First-principles data

Compound & System & Functional & Remark & Result \\
\hline
hydroxyl-covered wurtzite-type ZnO(0001) bearing 5.6 bridge-bonded OH groups per square nanometer & O atom (bonded to H and O, and to Zn of the surface; donating an H bond to O; one of 2 alike) of intact adsorbed H2O2, adsorbed at an areal density of 0.92/nm² & HSE06 ΔSCF on r2SCAN+rVV10 geometries & the slab has an unscreened polarization field; the slab's own field lowers the top's lines by roughly 0.2 eV against the substrate's; at best metastable, as a reacted form is lower; a bond of the surface opens; less sure, as electrons probably drifted into a level that the hole pulls down & binding energy E$_b$ of the oxygen 1s level with respect to the vacuum level of the surface without adsorbates (calibrated to one measured line) 535.90 eV; binding energy offset of the oxygen 1s photoemission peak from the substrate's own peak 2.78 eV \\
TiO$_2$(001) (anatase, hydroxylated, terminal OH at 4.7 nm⁻²) & surface O atom (bonded to Ti, and to Ti of the adsorbate; 0.3 Å above the adsorbate-free surface's top heavy atom) beside the adsorbed product of the step O-Ti(OtBu)3* + H2O → O-Ti(OH)(OtBu)2* + tBuOH (earlier: Ti(OtBu)4 binds at O-H and loses OtBu as tBuOH), adsorbed at an areal density of 0.78/nm² & r2SCAN ΔSCF on r2SCAN+rVV10 geometries & its lab check passed, but had no case like this; the real surface's full reconstruction is left out; the product may have lower forms & binding energy E$_b$ of the oxygen 1s level with respect to the vacuum level of the surface without adsorbates (calibrated to one measured line) 535.37 eV; binding energy offset of the oxygen 1s photoemission peak from the substrate's own peak -0.28 eV; O 1s core-level shift excluding final-state screening, relative to the same line of the substrate -0.49 eV; O 1s final-state shift vs. the substrate line 0.21 eV \\
surface-hydroxylated (0001) α-Al$_2$O$_3$ (areal density of bridging OH = 15.3 nm⁻²) & surface O atom (bonded to 2 Al, and to Ni of the adsorbate; accepting an H bond from O; 0.1 Å below the adsorbate-free surface's top heavy atom) beside the adsorbed product of the step O-H* + NiCp2 → O-Ni(C5H5)* + CpH, adsorbed at an areal density of 0.73/nm² & HSE06 ΔSCF on r2SCAN+rVV10 geometries & its lab check passed, but had no case like this; the product may have lower forms & binding energy E$_b$ of the oxygen 1s level with respect to the vacuum level of the surface without adsorbates (calibrated to one measured line) 532.83 eV; binding energy offset of the oxygen 1s photoemission peak from the substrate's own peak -1.32 eV \\
α-cristobalite SiO$_2$(101) with 4.9 Q³ silanols/nm² & O atom (in C4H12NO3Si; bonded to 2 O) of the adsorbed product of the step O-SiH2(NEt2)* + O3 → O-SiH(NEt2)(OOOH)* (earlier: SiH2(NEt2)2 binds at O-H and loses NEt2 as HNEt2), adsorbed at an areal density of 0.61/nm² & r2SCAN ΔSCF on r2SCAN+rVV10 geometries & its lab check passed, but had no case like this; the product may have lower forms; less sure, as electrons probably drifted into a level that the hole pulls down & binding energy E$_b$ of the oxygen 1s level with respect to the vacuum level of the surface without adsorbates (calibrated to one measured line) 540.93 eV; binding energy offset of the oxygen 1s photoemission peak from the substrate's own peak 2.96 eV; O 1s final-state shift vs. the substrate line -0.57 eV \\
F-terminated monoclinic HfO$_2$(001) (7.6 bridging F/nm²) & O atom (bonded to C, and to Hf of the surface) of intact adsorbed acetic acid, adsorbed at an areal density of 0.95/nm² & HSE06 ΔSCF on r2SCAN+rVV10 geometries & its lab check passed, but had no case like this; one of several forms of this termination; the surface is metastable, as it has a lower form & binding energy E$_b$ of the oxygen 1s level with respect to the vacuum level of the surface without adsorbates (calibrated to one measured line) 538.43 eV; binding energy offset of the oxygen 1s photoemission peak from the substrate's own peak 1.95 eV \\
hydroxylated ($\bar{1}$11) surface of monoclinic ZrO$_2$ with 4.5 bridging OH groups per nm² & surface O atom (bonded to Zr, and to Zr of the adsorbate; 0.6 Å above the adsorbate-free surface's top heavy atom; one of 2 alike) beside the adsorbed product of the step O-H* + (O)2Zr(NMe2)2* → (O)3Zr(NMe2)* + HNMe2 (earlier: Zr(NMe2)4 binds at O-H and loses NMe2 as HNMe2, then the grafted group loses NMe2 as HNMe2 to another O-H), adsorbed at an areal density of 0.75/nm² & PBEsol ΔSCF on r2SCAN+rVV10 geometries & its lab check passed, but had no case like this; the product may have lower forms & binding energy E$_b$ of the oxygen 1s level with respect to the vacuum level of the surface without adsorbates (calibrated to one measured line) 534.00 eV; binding energy offset of the oxygen 1s photoemission peak from the substrate's own peak -0.83 eV \\
4H-SiC(000-1), with one H on each top C atom & O atom (in HO2; bonded to H and O) of reacted O2 (turned into HO2 (with H from the slab, on C)), coverage 1.02 per nm² & r2SCAN ΔSCF on r2SCAN+rVV10 geometries & other products may be lower; less sure, as electrons probably drifted into a level that the hole pulls down & binding energy E$_b$ of the oxygen 1s level with respect to the vacuum level of the surface without adsorbates (calibrated to one measured line) 536.02 eV \\
TiN(001)–amorphous HfO$_2$–TiN(001) junction & added O atom (bonded to 2 Hf at 1.95 to 2.03 Å and 1 Ti at 2.01 Å; 1.9 Å into the amorphous HfO2 from the electrode's outer plane) at interstitial O (1.9 Å into the amorphous HfO2 from the electrode's outer plane) in a stack & LAK ΔSCF on r2SCAN geometries & atoms' shifts narrowly missed their lab check; one small model of the interface; the stack has a lower, rebuilt form; includes a wider rearrangement of the stack; atoms move off their sites; the oxide's binding energies are probably too high & O 1s CEBE (zero at E$_F$, scale calibrated to one measured line) 530.86 eV \\